Calculated properties

r2SCAN meta-GGA run on monoclinic ScZr2Ni2 in C2/m finished: energy of formation = -0.4 eV per atom
r2SCAN+D4 run on triclinic GeH2TeO6 in P1 finished: energy of formation = -1.2 eV per atom